## Ir(cyclo[CCHCHCHCH])(C2H4)2* → Ir(C2H4)2* + cyclo[CCHCHCHCH]* on the Al/Ir-terminated IrAl(110) surface
rev-vdW-DF2 results
Ir-C separation at the saddle point for the dissociating bond: 2.44 Å
imaginary frequency of the transition state (magnitude, rigid slab): 134 cm^-1
q_Bader(ads) at the TS: -1.09 e
change in forward activation energy on including zero-point energy: 0.00 eV

## the reaction Ir(cyclo[CCHCHCHCH])(CO)2* → Ir(CO)2* + cyclo[CCHCHCHCH]* on Ir(111)
rev-vdW-DF2 results
Ir-C separation at the saddle point for the dissociating bond: 2.54 Å
imaginary frequency of the transition state (magnitude, rigid slab): 46 cm^-1
q_Bader(ads) at the TS: -0.08 e
change in forward activation energy on including zero-point energy: -0.01 eV